First-principles data

PBEsol gives ordered In₀.₅Ga₀.₅P (P3m1, no. 156) a shear modulus (Hill average) of 39.23 GPa, a Young's modulus (Hill average) of 99.83 GPa, an elastic constant C11 of 127.0 GPa, an elastic constant C12 of 48.60 GPa and an elastic constant C13 of 37.36 GPa.

PBE gives CaSi₂ (P4₃32, no. 212) (on the lattice of SrSi2) a shear modulus (Hill average) of 16.12 GPa, a Young's modulus (Hill average) of 43.04 GPa, an elastic constant C11 of 52.91 GPa, an elastic constant C12 of 38.68 GPa, an elastic constant C44 of 27.61 GPa and a Poisson's ratio (Hill average) of 0.335.

r2SCAN gives YGaO3 (P63cm) (on the lattice of ScGaO3) a shear modulus (Hill average) of 86.85 GPa, a Young's modulus (Hill average) of 235.8 GPa, an elastic constant C11 of 339.3 GPa, an elastic constant C12 of 221.3 GPa, an elastic constant C13 of 225.7 GPa and an elastic constant C33 of 492.8 GPa.

PET-OMat-S (machine-learned potential) gives Sn₅C₃ (Cm, no. 8) a shear modulus (Hill average) of 33.29 GPa, a Young's modulus (Hill average) of 85.79 GPa, a Poisson's ratio (Hill average) of 0.289, a longitudinal speed of sound in a polycrystal of 4.233 km/s, a transverse speed of sound in a polycrystal of 2.307 km/s and an elastic Debye temperature of 278.1 K.

MACE-MPA-0 (machine-learned potential) gives CoFe₂Ni (Pmm2, no. 25) a shear modulus (Hill average) of 57.34 GPa, a Young's modulus (Hill average) of 153.9 GPa, a Poisson's ratio (Hill average) of 0.342, a longitudinal speed of sound in a polycrystal of 5.379 km/s, a transverse speed of sound in a polycrystal of 2.637 km/s and an elastic Debye temperature of 390.1 K.

rev-vdW-DF2 gives rhombohedral GeSe (R3m, no. 160) a shear modulus (Hill average) of 28.89 GPa, a Young's modulus (Hill average) of 70.54 GPa, an energy relative to the rocksalt structure of -13.67 meV/atom and a Poisson's ratio (Hill average) of 0.221.

MACE-MPA-0 (machine-learned potential) predicts that CdZnIn₄O₈ (F4̄3m, no. 216) has a shear modulus (Hill average) of 49.42 GPa, a Young's modulus (Hill average) of 131.6 GPa, an elastic constant C11 of 178.0 GPa, an elastic constant C12 of 106.6 GPa and an elastic constant C44 of 61.46 GPa.

PET-MAD-S 1.6 (machine-learned potential) predicts that Sc₂B₃N₅ (C2, no. 5) has a shear modulus (Hill average) of 112.5 GPa, a Young's modulus (Hill average) of 285.5 GPa, a Poisson's ratio (Hill average) of 0.270, a longitudinal speed of sound in a polycrystal of 9.891 km/s, a transverse speed of sound in a polycrystal of 5.556 km/s and an elastic Debye temperature of 892.6 K.